DFT results

When MgZnGeO₄ [P4₁22, no. 91] is calculated with DFT-r2SCAN, the Zn quadrupolar coupling magnitude is 7.17 MHz, the highest ν_NQR(Zn) is 1.92 MHz, the electric field gradient V_zz at Ge is 1.77 ×10²¹ V/m², the (V_xx − V_yy)/V_zz at the Ge site is 0.71, the Ge quadrupolar coupling magnitude is 8.38 MHz and the highest ν_NQR(Ge) is 1.34 MHz. When PbB2Cl8 [C2/c] is calculated with r2SCAN+rVV10, the atomic volume is 24.3 Å³ per atom. We ran DFT-r2SCAN on CaHf(SO₄)₃ [R3c, no. 161] and found that its average Bader charge of Ca is 1.71 e, its average Bader charge of Hf is 2.86 e, its average Bader charge of S is 4.15 e and its average Bader charge of O is -1.42 e. We ran DFT-r2SCAN on MgTiAl₂ [P4/mmm, no. 123] and found that its volume-specific absorption cross-section σ_abs/V of a small sphere in H₂O (400–700 nm) is 13 μm²/μm³ and its volume-specific absorption cross-section σ_abs/V of a small sphere in H₂O (700–1350 nm) is 5.4 μm²/μm³. When La₄BiAs₃ [Pmmm, no. 47] is calculated with r2SCAN+rVV10, the average Bader charge of La is 1.65 e, the average Bader charge of Bi is -1.49 e and the average Bader charge of As is -1.70 e. When YPt₂Ge₂ [P4/nmm, no. 129] is calculated with DFT-r2SCAN, the reflectivity at 450 nm is 40 %, the reflectivity at 550 nm is 44 %, the reflectivity at 633 nm is 56 % and the reflectivity at 650 nm is 56 %. We ran DFT-r2SCAN on ZrAuZn [P6̄2m, no. 189] and found that its average Bader charge of Zr is 1.73 e, its average Bader charge of Au is -1.73 e and its average Bader charge of Zn is 0.00 e. We ran DFT-r2SCAN on Cu₁₁Al₉ [P2/m, no. 10] and found that its worst-axis resistivity scaling figure of merit ρ_0 × λ is 18.4 ×10⁻¹⁶ Ω m².